## Y3RhGa3Si2 (P-62m, no. 189)
DFT-PBEsol results
wavenumber of the lowest-lying optical phonon at the Brillouin zone centre (negative if imaginary): 125.2 1/cm

## NbWMn4 (P-3m1, no. 164)
PET-OMat-S (machine-learned potential) results
wavenumber of the lowest-lying optical phonon at the Brillouin zone centre (negative if imaginary): 78.38 1/cm

## Nb3WMo2 (Imma, no. 74)
DFT-PBEsol results
wavenumber of the lowest-lying optical phonon at the Brillouin zone centre (negative if imaginary): 126.2 1/cm

## Sc4Co (I4/m, no. 87)
PET-OMat-S (machine-learned potential) results
wavenumber of the lowest-lying optical phonon at the Brillouin zone centre (negative if imaginary): 77.81 1/cm

## HfAg4Zn5 (P4/mmm, no. 123)
PET-MAD-S 1.6 (machine-learned potential) results
wavenumber of the lowest-lying optical phonon at the Brillouin zone centre (negative if imaginary): 48.07 1/cm

## CoNi3Cu2 (P4mm, no. 99)
EAM (force field) results
wavenumber of the lowest-lying optical phonon at the Brillouin zone centre (negative if imaginary): 100.5 1/cm

## MnCo3 (P-6m2, no. 187)
PET-OMat-S (machine-learned potential) results
wavenumber of the lowest-lying optical phonon at the Brillouin zone centre (negative if imaginary): 120.7 1/cm

## Ba6NiCu (P-31c, no. 163)
SevenNet-l3i5 (machine-learned potential) results
wavenumber of the lowest-lying optical phonon at the Brillouin zone centre (negative if imaginary): 24.22 1/cm

## BaCoTaO5 (C2/c)
MACE-MPA-0 (machine-learned potential) results
wavenumber of the lowest-lying optical phonon at the Brillouin zone centre (negative if imaginary): -58.49 1/cm

## ScRuIn (P-62m, no. 189)
DFT-PBEsol results
wavenumber of the lowest-lying optical phonon at the Brillouin zone centre (negative if imaginary): 62.98 1/cm

## Cd2Hg2ZnS5 (I-4m2, no. 119)
DFT-PBEsol results
wavenumber of the lowest-lying optical phonon at the Brillouin zone centre (negative if imaginary): 27.07 1/cm

## Cd4SSe2Te (I-42m, no. 121)
DFT-PBEsol results
wavenumber of the lowest-lying optical phonon at the Brillouin zone centre (negative if imaginary): 40.32 1/cm

## Ti2TaAl9 (C2/m, no. 12)
EAM (force field) results
wavenumber of the lowest-lying optical phonon at the Brillouin zone centre (negative if imaginary): 23.21 1/cm

## Ni2InTe (Pbcm, no. 57)
DFT-PBEsol results
wavenumber of the lowest-lying optical phonon at the Brillouin zone centre (negative if imaginary): 71.50 1/cm

## Co3Ga2Al (P4/mmm, no. 123)
PET-OMat-S (machine-learned potential) results
wavenumber of the lowest-lying optical phonon at the Brillouin zone centre (negative if imaginary): 127.4 1/cm

## LaVNiP2 (I-4m2, no. 119)
DFT-PBEsol results
wavenumber of the lowest-lying optical phonon at the Brillouin zone centre (negative if imaginary): 112.4 1/cm